| Formula | Space group | Case | Method | Remark | Result |
|---|---|---|---|---|---|
| monoclinic HfO2 | - | (In_Hf–Ca_Hf) defect complex | HSE06 | the host may rearrange around Ca_Hf–In_Hf(0); shallow levels aren't counted | maximum stable defect charge q 0 e |
| Ba2Pt | R-3m | - | r2SCAN+rVV10 | - | lattice strain on going from bulk to free-standing monolayer 0.0 %; centre-to-centre layer separation in the crystal 7.42 Å; nearest atom-pair distance across the interlayer gap 4.85 Å |
| LuxSc1−xAg4 (x = 0.75) | I4/m, No. 87 | random solid solution | r²SCAN | - | E_f -0.20 eV/atom |
| (110)-oriented CsCl-type FeSi surface | - | top layer FeSi, then FeSi | r²SCAN | - | mean in-plane tensile surface stress 4.8 N/m |